Simulation summary

With r2SCAN+U, we obtain for MnBiTlF₆ (space group P-31c) an electrons per atom (filled shells, Tl 6s) of 1.9, a band centre from the valence band top (filled shells, Tl 6s) of -2.85 eV, an electrons per atom (filled shells, Tl 6p) of 0.3, a band centre from the valence band top (filled shells, Tl 6p) of -4.07 eV, an electrons per atom (filled shells, Bi 6s) of 1.9 and a band centre from the valence band top (filled shells, Bi 6s) of -8.54 eV.

Calculations on La₂SeF₄ (space group R-3m) with r²SCAN yield an electrons per atom (filled shells, La 5d) of 1.1, a band centre from the valence band top (filled shells, La 5d) of -4.14 eV, an electrons per atom (filled shells, La 4f) of 0.2, a band centre from the valence band top (filled shells, La 4f) of -3.49 eV, an electrons per atom (filled shells, Se 4p) of 4.7 and a band centre from the valence band top (filled shells, Se 4p) of -0.92 eV.

With r²SCAN, we obtain for Ca₆Te₄O₁₂Br₄ (space group C2/m) an electrons per atom (filled shells, Te 5s) of 1.3, a band centre from the valence band top (filled shells, Te 5s) of -8.00 eV, an electrons per atom (filled shells, Te 5p) of 2.0, a band centre from the valence band top (filled shells, Te 5p) of -4.00 eV, an electrons per atom (filled shells, Br 4p) of 5.7 and a band centre from the valence band top (filled shells, Br 4p) of -1.21 eV.

With r²SCAN, we obtain for VP (space group Pnma) an electrons per atom (filled shells, V 3d) of 4.0, a band centre from the Fermi level (filled shells, V 3d) of -2.13 eV, an electrons per atom (filled shells, P 3p) of 3.7 and a band centre from the Fermi level (filled shells, P 3p) of -4.00 eV.

Calculations on NdAsS (space group Pnma) with r²SCAN yield an electrons per atom (filled shells, Nd 5d) of 1.9, an electrons per atom (filled shells, As 4s) of 1.7, a band centre from the Fermi level (filled shells, As 4s) of -10.68 eV, an electrons per atom (filled shells, As 4p) of 3.4, a band centre from the Fermi level (filled shells, As 4p) of -2.95 eV and an electrons per atom (filled shells, S 3p) of 4.7.

With r²SCAN, we obtain for LiBaInF6 (space group P-31c) an electrons per atom (filled shells, Ba 5p) of 5.9, a band centre from the valence band top (filled shells, Ba 5p) of -8.16 eV, an electrons per atom (filled shells, In 5s) of 0.4, a band centre from the valence band top (filled shells, In 5s) of -3.49 eV, an electrons per atom (filled shells, In 5p) of 0.5 and a band centre from the valence band top (filled shells, In 5p) of -2.02 eV.

With r²SCAN, we obtain for Cu₂Bi₂O₂TeS (space group P4mm) an electrons per atom (filled shells, O 2p) of 4.8, a band centre from the valence band top (filled shells, O 2p) of -4.84 eV, an electrons per atom (filled shells, Te 5s) of 1.8, a band centre from the valence band top (filled shells, Te 5s) of -11.48 eV, an electrons per atom (filled shells, Te 5p) of 4.7 and a band centre from the valence band top (filled shells, Te 5p) of -2.98 eV.

With r²SCAN, we obtain for Rh₃Co (space group P6₃/mmc) an electrons per atom (filled shells, Co 3d) of 7.6, a band centre from the Fermi level (filled shells, Co 3d) of -2.93 eV, an electrons per atom (filled shells, Rh 4d) of 8.2 and a band centre from the Fermi level (filled shells, Rh 4d) of -3.06 eV.